Calculations on Zr atom migration along the coincidence-matched Ir(111)/TiN(111) heterointerface with Ti-terminated TiN (domain-matched at 16:13 surface unit cells, 13.9° twist, TiN carrying strains of 0.8% and 0.8%) with r²SCAN (remark: this method missed its lab check; an idealized interface; metastable, as the host can rebuild around the defect) yield an energy difference between the substitutional Zr–vacancy pair on Ir sites and the most stable state of Zr there of 0.87 eV.